DFT results

Formula & System & Method & Remark & Rise in G at 25 °C evaluated between the same two points as the ωB97M-V barrier [kJ mol⁻¹] \\
\hline
Zr–N bond cleavage in Zr(OH)3-NH2 (a cluster model of an oxidized zirconium nitride surface) by HCl in aqueous solution & 1 M pre-complexed etchant, +3 explicit H2O, new metal-ligand bond forms first & B3LYP-D4/C-PCM & this method missed its lab check; the metal has fewer neighbors than in many solids, so may react far more easily than its film; the metal may hold too few waters; ωB97M-V's barriers on metals are below measured ones & 58.1 \\
HF-induced Si–O bond scission in Si(CH3)2F–OSiH3 (low-k OSG cluster model) in water & microsolvated by 3 extra waters, 1 mol/L etchant, associative route & B3LYP-D4/C-PCM & this method missed its lab check & 82.4 \\
aqueous cleavage of the In-O bond of In(OH)2(H2O)-OZn(OH)(H2O)2 (a cluster model of an oxide of In, Ga, Zn or Sn, such as IGZO or ITO) by acid hydrolysis with H3O⁺ & hydrolytic pathway, 1 M etchant, 3 added explicit waters & B3LYP-D4/C-PCM & this method missed its lab check; the metal has fewer neighbors than in many solids, so may react far more easily than its film; the metal may hold too few waters; ωB97M-V's barriers on metals are below measured ones; forms with a further bridge, which can be much lower, were left out & 43.5 \\
Si-Cl cleavage by HF(aq) in Si(OH)3-Cl & with 3 extra water molecules treated explicitly, 1 mol L⁻¹ etchant, direct pathway involving no adduct & B3LYP-D4/C-PCM & this method missed its lab check & 50.4 \\
aqueous cleavage of the Si-F bond of Si(SiH3)3-F (a cluster model of silicon after a halogen's etch) by water (helped by NH4⁺) & with 3 extra water molecules treated explicitly, 1 mol L⁻¹ etchant, direct pathway involving no adduct & B3LYP-D4/C-PCM & this method missed its lab check & 89.5 \\
Al–N bond cleavage in Al(OH)2(H2O)-NHAl(OH)2(H2O) (a cluster model of AlN) by HF in aqueous solution & extra explicit waters: 3, etchant: 1 M, path: new group binds to the metal first & B3LYP-D4/C-PCM & this method missed its lab check; the metal has fewer neighbors than in many solids, so may react far more easily than its film; the metal may hold too few waters; ωB97M-V's barriers on metals are below measured ones; forms with a further bridge, which can be much lower, were left out & 56.3 \\
the aqueous cleavage of the Si-N bond of SiF3-N(SiH3)2 (a cluster model of silicon nitride) by two HF & 3 further explicit waters, etchant at 1 mol/L, its parts already together, associative path & B3LYP-D4/C-PCM & this method missed its lab check; ωB97M-V's Si-N barriers are far below those from measured etch rates & 42.6 \\
the aqueous cleavage of the In-O bond of [In(OH)3-OSi(OH)3]⁻ (a cluster model of a silicate of In) by F⁻ & 3 further explicit waters, etchant at 1 mol/L, a path on which the metal first binds the new group & B3LYP-D4/C-PCM & this method missed its lab check; continuum solvation is poor at so high a charge; the metal has fewer neighbors than in many solids, so may react far more easily than its film; the metal may hold too few waters; ωB97M-V's barriers on metals are below measured ones; forms with a further bridge, which can be much lower, were left out & 33.7 \\
aqueous cleavage of the Ge-Cl bond of Ge(OH)3-Cl by HF with H3O⁺ & associative reaction path, 1 M etchant as a preformed complex, 3 added explicit waters & B3LYP-D4/C-PCM & this method missed its lab check & 43.3 \\
the aqueous cleavage of the Sn-N bond of Sn(OH)3-NHSn(OH)3 (a cluster model of the oxidised surface of a nitride of Sn) by HCl & 3 further explicit waters, etchant at 1 mol/L, its parts already together, a path on which the metal first binds the new group & B3LYP-D4/C-PCM & this method missed its lab check; the metal has fewer neighbors than in many solids, so may react far more easily than its film; the metal may hold too few waters; ωB97M-V's barriers on metals are below measured ones; forms with a further bridge, which can be much lower, were left out & 54.6 \\
cleavage of the Si–O bond by aqueous HF2⁻ in the Si(OH)F2-OSiH3 cluster model of SiO2 & no further explicit waters, etchant at 1 mol/L, associative path & B3LYP-D4/C-PCM & this method missed its lab check; with so few waters the separated reactants lie too high, so the etchant seems too reactive & 48.2 \\
aqueous cleavage of the Si-C bond of Si(OH)3-CH2NH2 (a cluster model of a low-k film, as made or after a plasma) by water & associative route in pure H₂O, 3 explicit waters in addition to the reactants & B3LYP-D4/C-PCM & this method missed its lab check & 109.0 \\
the aqueous cleavage of the Ge-Ge bond of Ge(GeH3)(OH)2-GeH3 (a cluster model of germanium) by H3PO4 & 3 further explicit waters, etchant at 1 mol/L, associative path & B3LYP-D4/C-PCM & this method missed its lab check; ωB97M-V's barriers for Ge and SiGe are far above those from measured etch rates & 143.9 \\
Si–C bond cleavage in the SiC or SiCO cluster model Si(OH)3-CH2SiH3 by HF in aqueous solution & 1 further explicit water, etchant at 1 mol/L, dissociative path & B3LYP-D4/C-PCM & this method missed its lab check & 166.4 \\
aqueous-phase Ga–N bond scission by HF + H3O⁺ in the GaN model cluster Ga(OH)2(H2O)-NHGa(OH)2(H2O) & 1 M pre-complexed etchant, +3 explicit H2O, new metal-ligand bond forms first & B3LYP-D4/C-PCM & this method missed its lab check; the metal has fewer neighbors than in many solids, so may react far more easily than its film; the metal may hold too few waters; ωB97M-V's barriers on metals are below measured ones; forms with a further bridge, which can be much lower, were left out & 76.0 \\
aqueous cleavage of the Si-O bond of Si(OH)3-OH by H2O2 (keeping its O-O bond) & microsolvated by 3 extra waters, 1 mol/L etchant, associative route & B3LYP-D4/C-PCM & this method missed its lab check & 75.5 \\
aqueous acid attack by H3O⁺ on cluster-modeled GaP (Ga(OH)2(H2O)-PH2) with hydrolytic Ga-P bond rupture & hydrolytic pathway, 1 M etchant, 3 added explicit waters & B3LYP-D4/C-PCM & this method missed its lab check; the metal has fewer neighbors than in many solids, so may react far more easily than its film; the metal may hold too few waters; ωB97M-V's barriers on metals are below measured ones & 58.6 \\
Mo–O bond cleavage in MoO2(OH)-OMoO2OH (a cluster model of MoO3) by H2SO4 in aqueous solution & 1 M pre-complexed etchant, +3 explicit H2O, new metal-ligand bond forms first & B3LYP-D4/C-PCM & this method missed its lab check; rough, as its top isn't a saddle; the metal has fewer neighbors than in many solids, so may react far more easily than its film; the metal may hold too few waters; ωB97M-V's barriers on metals are below measured ones; forms with a further bridge, which can be much lower, were left out & 29.0 \\
the aqueous cleavage of the Si-O bond of Si(OH)F2-OSiH3 (a cluster model of SiO2) by F⁻ & 6 further explicit waters, etchant at 1 mol/L, associative path & B3LYP-D4/C-PCM & this method missed its lab check & 50.8 \\
Si-H bond oxidation by ClO⁻ in water (Si cluster model SiH(SiH3)2-H) & 1 M etchant, +3 explicit H2O, multi-step oxidation & B3LYP-D4/C-PCM & this method missed its lab check & 82.6 \\
aqueous cleavage of the Si-O bond of Si(OSi(OH)3)F2-OSi(OH)3 (a cluster model of SiO2) by H3PO4 & microsolvated by 3 extra waters, 1 mol/L etchant, associative route & B3LYP-D4/C-PCM & this method missed its lab check & 38.9 \\
oxidation of the Ge–Si bond in Ge(SiH3)(OH)2-SiH3 (a cluster model of SiGe) by aqueous H2O2 in the presence of NH3 & 3 additional explicit water molecules, 1 M preassociated etchant, stepwise oxidation & B3LYP-D4/C-PCM & this method missed its lab check; ωB97M-V's barriers for Ge and SiGe are far above those from measured etch rates & 49.2 \\
the aqueous cleavage of the W-O bond of WO2(OH)-OWO2OH (a cluster model of WO3) by HCl & 3 further explicit waters, etchant at 1 mol/L, its parts already together, a path on which the metal first binds the new group & B3LYP-D4/C-PCM & this method missed its lab check; rough, as its top isn't a saddle; the metal has fewer neighbors than in many solids, so may react far more easily than its film; the metal may hold too few waters; ωB97M-V's barriers on metals are below measured ones; forms with a further bridge, which can be much lower, were left out & 39.6 \\
the aqueous cleavage of the Si-N bond of Si(NH2)2(OH)-NHSiH3 (a cluster model of silicon nitride) by HF with acetic acid & 3 further explicit waters, etchant at 1 mol/L, its parts already together, associative path & B3LYP-D4/C-PCM & this method missed its lab check; probably overstates the barrier, as another protonated group would leave first; a lower path may exist; ωB97M-V's Si-N barriers are far below those from measured etch rates & 60.4 \\